When Sc2Ge [P4/nmm, no. 129] is calculated with HSE06, the density of states within about 0.2 eV of the Fermi level is 0.328 states/eV per atom.